Simulation summary

r2SCAN+D3 run on cristobalite-type BPO4 [I-4] (remark: of the electrons alone, at long wavelengths) finished: refractive index n = 1.60, Δn = 0.00764 [lab value: refractive index 1.597 (high-cristobalite type, at 589 nm, mean index), size of the birefringence 0.0056 (at 589 nm)]
DFT-LDA run on malayaite (SnCaSiO₅) (remark: of the electrons alone, at long wavelengths) finished: refractive index n = 1.87, Δn = 0.0517 [lab value: refractive index 1.784 (malayaite, at 589 nm, single value given for biaxial mineral)]